Simulation summary

We ran DFT (r2SCAN) on Pd2CoTi3 (space group P4/mmm) and found that its unscreened Drude plasma frequency ħω_p is 4.08 eV, its minimum principal-axis bare plasma energy ħω_p,min is 2.73 eV, its lowest bulk plasmon energy is 12.00 eV, its LSPR quality factor −ε′/ε″ (λ = 633 nm) is 0.01, its percentage of solar radiation absorbed by an opaque slab is 42 % and its daylight transmission at 10 nm thickness is 32 %.